alpha-GeTe (R3m), +2.25% shear strain between [0001] and [1-100] / r2SCAN meta-GGA / lowest optical phonon at the zone centre (negative if imaginary): 103.6 cm⁻¹
Sr₂CuGa (#160) / MACE-MPA-0 (machine-learned potential) (remark: without LO-TO splitting) / top optical phonon: 149 cm⁻¹
ZnIn₂SnN₄ (#25) / HSE06 hybrid DFT / calculated band gap: 0.3 eV
In₆AlAs₆Bi (#160) / HSE06 hybrid DFT / calculated band gap: 0.0 eV
IrSbTe (#198) / LAK / volume: 23 Å³ per atom
RhPt₅ (#65), (010)-plane biaxial strain: -1.5% / r2SCAN meta-GGA / density of states within about 0.2 eV of the Fermi level: 1.754 states/eV per atom / energy relative to the unstrained cell: 6.390 meV/atom / mean in-plane stress, positive in tension: -4.874 GPa
RuRh₂Pt (#119), under uniaxial strain of +1.5% in the [001] direction, other dimensions fixed / HSE06 hybrid DFT / density of states within about 0.2 eV of the Fermi level: 0.895 states/eV per atom / mean Fermi velocity: 5.735 10⁵ m/s / energy relative to the unstrained cell: 4.410 meV/atom / uniaxial stress, positive in tension: 6.716 GPa
YPtSb (F-43m), -0.75% uniaxial strain along [111] / r2SCAN meta-GGA / energy relative to the unstrained cell: 0.585 meV/atom / uniaxial stress, positive in tension: -1.047 GPa